crystal & case & functional & remark & result \\
\hline
a free-standing (111) film of 5 cation layers cut from polar orthorhombic (Pca21) Hf0.5Zr0.5O2 & polar axis c, Hf and Zr in alternate planes, with 1 NH3 taken up on each face per 45 Å² cell & r2SCAN+rVV10 & not checked against measurements & average bond length of NH3 coordinated to 1 cation on the negatively polarized surface 2.33 Å; average Bader charge of NH3 coordinated to 1 cation on the negatively polarized surface 0.08 e; mean d(M–O_2c) at the P⁻ surface 2.01 Å; average Bader charge of 2-fold cation-coordinated oxygen at the negatively polarized surface -1.28 e; mean d(M–O_3c) at the P⁻ surface 2.14 Å; average Bader charge of 3-fold cation-coordinated oxygen at the negatively polarized surface -1.33 e \\
free-standing ZrO2 slab (parent phase: monoclinic P21/c, orientation: (111), cation layers: 5) & with 1 NH3 taken up on each face per 49 Å² cell & r2SCAN+rVV10 & not checked against measurements & ⟨d_M–NH3⟩ for 1-coordinate surface NH3 2.34 Å; average q_Bader of surface NH3 bound to 1 cation 0.07 e; average bond length of 2-fold coordinated surface O 2.03 Å; mean Bader charge q_B of μ_2-O at the surface -1.29 e; average bond length of 3-fold coordinated surface O 2.16 Å; mean Bader charge q_B of μ_3-O at the surface -1.34 e \\
isolated TiO2(101) slab of 4 cation layers cleaved from bulk anatase (I41/amd) & 2×1 cell, with 1 NH3 taken up on each face per 39 Å² cell & r2SCAN+rVV10 & not checked against measurements; sensitive to the arrangement of H & mean bond length of NH3 with 1 nearest-neighbour cation at the face of higher vacuum energy 2.29 Å; average Bader charge of NH3 bonded to 1 cation on the surface with the higher vacuum level 0.09 e; mean bond length of oxygen with 2 cation neighbours on the face of higher vacuum level E_vac 1.85 Å; average Bader charge of 2-fold cation-coordinated oxygen at the higher-vacuum-level surface -1.09 e; mean bond length of oxygen with 3 cation neighbours on the face of higher vacuum level E_vac 1.97 Å; average Bader charge of 3-fold cation-coordinated oxygen at the higher-vacuum-level surface -1.20 e \\
a free-standing (-111) film of 5 cation layers cut from monoclinic (P21/c) HfO2 & with 1 NH3 taken up on each face per 44 Å² cell & r2SCAN+rVV10 & not checked against measurements & ⟨d_M–NH3⟩ for 1-coordinate surface NH3 2.35 Å; average q_Bader of surface NH3 bound to 1 cation 0.07 e; average bond length of 2-fold coordinated surface O 2.01 Å; mean Bader charge q_B of μ_2-O at the surface -1.26 e; average bond length of 3-fold coordinated surface O 2.14 Å; mean Bader charge q_B of μ_3-O at the surface -1.33 e \\
a free-standing (11-20) film of 6 cation layers cut from α (corundum, R-3c) Al2O3 & indexed on a 4.8 × 4.8 × 13.0 Å cell, with 1 NH3 taken up on each face per 36 Å² cell & r2SCAN+rVV10 & not checked against measurements & ⟨d_M–NH3⟩ for 1-coordinate surface NH3 1.96 Å; average q_Bader of surface NH3 bound to 1 cation -0.01 e; average bond length of 2-fold coordinated surface O 1.76 Å; mean Bader charge q_B of μ_2-O at the surface -1.61 e; average bond length of 3-fold coordinated surface O 1.86 Å; mean Bader charge q_B of μ_3-O at the surface -1.65 e \\
free-standing fluorite-type CeO2 (Fm-3m) nanosheet with (111) faces and 5 cation layers & with 1 NH3 taken up on each face per 51 Å² cell & r2SCAN+rVV10 & not checked against measurements & ⟨d_M–NH3⟩ for 1-coordinate surface NH3 2.65 Å; average q_Bader of surface NH3 bound to 1 cation 0.07 e; average bond length of 3-fold coordinated surface O 2.35 Å; mean Bader charge q_B of μ_3-O at the surface -1.20 e; average bond length of 4-fold coordinated surface O 2.35 Å; mean Bader charge q_B of μ_4-O at the surface -1.18 e \\
(10-10) slab in vacuum with 6 cation layers cleaved from bulk wurtzite ZnO (space group P6_3mc) & 2×1 cell, with 1 NH3 taken up on each face per 34 Å² cell & r2SCAN+rVV10 & not checked against measurements; sensitive to the arrangement of H & mean bond length of NH3 with 1 nearest-neighbour cation at the face of higher vacuum energy 2.06 Å; average Bader charge of NH3 bonded to 1 cation on the surface with the higher vacuum level 0.09 e; mean bond length of oxygen with 3 cation neighbours on the face of higher vacuum level E_vac 1.92 Å; average Bader charge of 3-fold cation-coordinated oxygen at the higher-vacuum-level surface -1.25 e; mean bond length of oxygen with 4 cation neighbours on the face of higher vacuum level E_vac 1.97 Å; average Bader charge of 4-fold cation-coordinated oxygen at the higher-vacuum-level surface -1.26 e \\
freestanding MgO thin film with (100) surfaces and 8 cation layers derived from the Fm-3m rocksalt structure & 2×2 cell, with 2 NH3 taken up on each face per 35 Å² cell & r2SCAN+rVV10 & not checked against measurements & ⟨d_M–NH3⟩ for 1-coordinate surface NH3 2.32 Å; average q_Bader of surface NH3 bound to 1 cation -0.03 e; average bond length of 5-fold coordinated surface O 2.10 Å; mean Bader charge q_B of μ_5-O at the surface -1.66 e \\